| Compound | Symmetry | Theory | Remark | E_f [eV atom⁻¹] |
|---|---|---|---|---|
| In3Ga2P3As2 | Imm2, no. 44 | DFT-PBEsol | doubtful: it includes the strain energy of another functional's geometry | -0.23 |